Task: estimate the r²SCAN+U result for the chromium vanadium fluoride Cr2VF6 (P21/c, monoclinic).
Answer: net spin moment 1.22 μ_B/atom

Task: estimate the DFT (r2SCAN) result for the indium protactinium fluoride InPaF6 (R-3m, rhombohedral).
Answer: net spin moment 0.00 μ_B/atom